{"compound": "BaTeO₃", "space_group": "P2₁/m", "system": "vacancy on the O sublattice, site 2e at 0.85 0.25 0.89", "method": "r2SCAN with HSE06 band edges", "zero phonon line (hole capture at charge +1) [eV]": 2.09, "relaxation energy (hole capture at charge +1) [eV]": 2.00, "mean phonon energy (hole capture at charge +1) [meV]": 23, "lower bound on the Huang Rhys factor (hole capture at charge +1)": 88.6, "classical barrier to nonradiative capture (hole capture at charge +1) [eV]": 0.00}
{"compound": "BaSi₆N₈", "space_group": "Imm2", "system": "vacancy on the N sublattice, site 4c at 0.22 0 0.54", "method": "r2SCAN with HSE06 band edges", "zero phonon line (hole capture at charge 0) [eV]": 3.34, "relaxation energy (hole capture at charge 0) [eV]": 0.74, "mean phonon energy (hole capture at charge 0) [meV]": 79, "lower bound on the Huang Rhys factor (hole capture at charge 0)": 9.3, "classical barrier to nonradiative capture (hole capture at charge 0) [eV]": 2.29, "emission peak if radiative (hole capture at charge 0) [eV]": 2.60}
{"compound": "Mg₂CdZnSe₄", "space_group": "I-42m", "system": "Li atom occupying a Zn lattice site", "method": "r2SCAN+rVV10 with HSE06 band edges", "zero phonon line (electron capture at charge 0) [eV]": 2.10, "relaxation energy (electron capture at charge 0) [eV]": 0.59, "mean phonon energy (electron capture at charge 0) [meV]": 26, "lower bound on the Huang Rhys factor (electron capture at charge 0)": 22.8, "classical barrier to nonradiative capture (electron capture at charge 0) [eV]": 0.97, "emission peak if radiative (electron capture at charge 0) [eV]": 1.51}
{"compound": "ScAlO₃ perovskite", "space_group": "Pnma", "system": "Sc-on-Al antisite", "method": "r2SCAN with HSE06 band edges", "zero phonon line (hole capture at charge -1) [eV]": 5.90, "relaxation energy (hole capture at charge -1) [eV]": 0.54, "mean phonon energy (hole capture at charge -1) [meV]": 79, "lower bound on the Huang Rhys factor (hole capture at charge -1)": 6.9, "classical barrier to nonradiative capture (hole capture at charge -1) [eV]": 13.18, "emission peak if radiative (hole capture at charge -1) [eV]": 5.36}